Calculated properties

* In7P2As4Sb (R3m): DFT-r2SCAN unit-cell edge length a 4.322 angstrom, unit cell dimension c 74.29 angstrom, mass density 5.335 g/cc, average nearest-neighbor distance 2.623 angstrom, shortest Sb nearest-neighbour distance 2.746 angstrom, d_max from Sb to its first coordination shell 2.832 angstrom
* bcc Ag, pressurized to 5 GPa: DFT-r2SCAN unit-cell edge length a 3.220 angstrom, mass density 10.73 g/cc, average nearest-neighbor distance 2.789 angstrom, shortest Ag nearest-neighbour distance 2.789 angstrom, d_max from Ag to its first coordination shell 2.789 angstrom, volumetric strain -4.286 % [lab value: Ag (cubic close-packed, Fm-3m) at ambient pressure: density 10.5 g/cm³]